Calculated properties

Crystal & Space group & Functional & Remark & Result \\
\hline
sulvanite Cu$_{3}$NbSe$_{4}$ & - & an optimally tuned hybrid (PBE-based, with a spin-orbit correction) & - & computed E$_{g}$,dir − E$_{g}$,fund (OT hybrid functional) 0.55 eV \\
bridgmanite (MgSiO$_{3}$) & - & an optimally tuned hybrid (PBE-based) & - & computed E$_{g}$,dir − E$_{g}$,fund (OT hybrid functional) 0.08 eV; optimally tuned short-range exact-exchange fraction 34.1 %; quadratic spread of the Wannier function used to tune the functional 0.82 Å² \\
Tb2MgTiO6 & P21/c & an optimally tuned hybrid (PBE-based) & 4f levels left out & computed E$_{g}$,dir − E$_{g}$,fund (OT hybrid functional) 0.15 eV; optimally tuned short-range exact-exchange fraction 25.7 %; quadratic spread of the Wannier function used to tune the functional 1.28 Å² \\
Rb2ThMo3O12 & C2/c & an optimally tuned hybrid (PBE-based, with a spin-orbit correction) & - & computed E$_{g}$,dir − E$_{g}$,fund (OT hybrid functional) 0.00 eV \\